First-principles data

Calculations on TiMo2N4 [C2/m] with the RPA on formation and cohesion (on r2SCAN's orbitals) yield a cohesive energy by the RPA of 5.81 eV per atom. With the RPA on formation and cohesion (on r2SCAN's orbitals), we obtain for BaIn₂ [Imma] a cohesive energy by the RPA of 2.81 eV per atom. With the RPA on formation and cohesion (on r2SCAN's orbitals), we obtain for hexagonal InSc₃ [P6₃/mmc] a cohesive energy by the RPA of 3.84 eV per atom. Calculations on antifluorite Ca₂Sn with the RPA on formation and cohesion (on r2SCAN's orbitals) yield a cohesive energy by the RPA of 2.84 eV per atom.